We ran DFT-r2SCAN on Na4Pa3NbN8 in R-3m, no. 166 and found that its Nb–N nearest-neighbor distance is 2.18 Å, its Pa–N nearest-neighbor distance is 2.27 Å and its Na–N nearest-neighbor distance is 2.63 Å.
We ran DFT-r2SCAN on K4Al2Nb11O20F in I4/mmm and found that its Al–O nearest-neighbor distance is 1.77 Å, its Nb–O nearest-neighbor distance is 2.06 Å, its Nb–F nearest-neighbor distance is 2.34 Å and its K–F nearest-neighbor distance is 2.71 Å.
When Mg6ZnIn in P-6m2, no. 187 is calculated with DFT-r2SCAN, the minimum Mg–Mg interatomic distance is 3.03 Å, the Mg–Zn nearest-neighbor distance is 3.05 Å and the Mg–In nearest-neighbor distance is 3.08 Å.
When ScAuAl2 in Cmcm is calculated with DFT-r2SCAN, the Au–Al nearest-neighbor distance is 2.58 Å and the Sc–Au nearest-neighbor distance is 2.83 Å.
We ran DFT-r2SCAN on LaBi2F11 in Ibam, no. 72 and found that its Bi–F nearest-neighbor distance is 2.12 Å and its La–F nearest-neighbor distance is 2.42 Å.
We ran DFT-r2SCAN on Ag3GaAl in Cmcm and found that its Ag–Al nearest-neighbor distance is 2.63 Å and its Ga–Al nearest-neighbor distance is 2.64 Å.
When Rb2Zn5P4 in Cmcm, no. 63 is calculated with DFT-r2SCAN, the Zn–P nearest-neighbor distance is 2.40 Å and the Rb–P nearest-neighbor distance is 3.33 Å.
We ran DFT-r2SCAN on Hf4Ni2Al5 in P2/m, no. 10 and found that its minimum Ni–Ni interatomic distance is 2.50 Å, its Hf–Ni nearest-neighbor distance is 2.58 Å, its Ni–Al nearest-neighbor distance is 2.58 Å and its minimum Al–Al interatomic distance is 2.69 Å.
We ran DFT-r2SCAN on MgPt7Ge2Bi2 in I4/mmm, no. 139 and found that its Pt–Ge nearest-neighbor distance is 2.42 Å, its Mg–Pt nearest-neighbor distance is 2.79 Å and its Pt–Bi nearest-neighbor distance is 2.83 Å.
We ran r²SCAN+rVV10 on FrBeCl3 in C2/m, no. 12 and found that its Be–Cl nearest-neighbor distance is 1.98 Å and its Fr–Cl nearest-neighbor distance is 3.57 Å.
We ran DFT-r2SCAN on half-Heusler HfIrAs and found that its Hf–Ir nearest-neighbor distance is 2.64 Å and its Ir–As nearest-neighbor distance is 2.64 Å.
We ran DFT-r2SCAN on Pd8Zn2P in P4/mmm, no. 123 and found that its Pd–P nearest-neighbor distance is 2.40 Å, its minimum Pd–Pd interatomic distance is 2.75 Å and its Pd–Zn nearest-neighbor distance is 2.75 Å.
When La6SbO12 in R-3 is calculated with DFT-r2SCAN, the Sb–O nearest-neighbor distance is 2.03 Å and the La–O nearest-neighbor distance is 2.34 Å.
When Zn5Co19O32 in R3m is calculated with r²SCAN+U, the Co–O nearest-neighbor distance is 1.91 Å and the Zn–O nearest-neighbor distance is 1.94 Å.
We ran DFT-r2SCAN on AuPuF6 in P-1, no. 2 and found that its Au–F nearest-neighbor distance is 2.08 Å and its Pu–F nearest-neighbor distance is 2.25 Å.
When Ba2GdAmO6 in Fm-3m is calculated with DFT-r2SCAN, the Am–O nearest-neighbor distance is 2.12 Å, the Gd–O nearest-neighbor distance is 2.25 Å and the Ba–O nearest-neighbor distance is 3.09 Å.